DFT results

MnNi6Rh5 (Immm); r²SCAN; plasma frequency: 5.14 eV; v_F,rms: 3.82 ×10⁵ m/s; λ × ρ_0: 9.10 ×10⁻¹⁶ Ω m²; minimum plasma frequency: 4.91 eV; maximum plasma energy ħω_p: 5.32 eV; product of resistivity and electron mean free path along the most favourable axis: 8.49 ×10⁻¹⁶ Ω m²
Cu2Co3PdSe8 (R3m); r²SCAN; L*: 77; a* coordinate in CIELAB color space: -2; CIE b*: 5; CIELAB chroma C*: 6